DFT results

the gas-phase dissociation nacnac⁻ → CH3NCCHC(CH3)NCH3⁻ + CH3, parent molecule: the neutral radical of the N,N'-dimethyl-2,4-pentanediiminato ligand | ωB97M-V//ωB97X-D3(BJ) (remark: not checked against measurements) | dissociation energy at 0 K: 3.36 eV
gaseous SbH2(OMe), name: dihydrido(methoxo)antimony | binary-encounter-Bethe (BEB) theory on Hartree-Fock orbitals with an ωB97M-V threshold (remark: not checked against measurements) | total electron-impact ionization cross section at 70 eV: 9.25 Å² | total electron-impact ionization cross section at 100 eV: 8.90 Å² | total electron-impact ionization cross section at 200 eV: 6.95 Å² | total electron-impact ionization cross section at 500 eV: 4.04 Å² | total electron-impact ionization cross section at 1000 eV: 2.43 Å²
P42/nmc-phase HfO2 (tetragonal), polar-phase (001) in-plane lattice, ε∥ = 0%, this phase in its lowest-energy epitaxial orientation | LDA (remark: not checked against measurements) | shortest edge of the pseudocubic cell: 4.977 Å | middle edge of the pseudocubic cell: 4.999 Å | longest edge of the pseudocubic cell: 5.182 Å
amorphous Al2O3 with 7.2 OH per nm², MoO2Cl2 adsorbed on a full inhibitor layer of 2,2,6,6-tetramethyl-3,5-heptanedione (enol) (bound by Hthd + OH* → C11H19O2* + H2O; 1.8 per nm²), less one molecule per cell,, 1.11 nm² cell, gas at 10 Pa | transition-state theory on r2SCAN+rVV10 (remark: not checked against measurements; one patch of a glass that a learned potential made; the slab has a lower form; with estimated vibrations) | log10 of the equilibrium fractional coverage by the intact molecule, ignoring reactions (400 °C): -1.2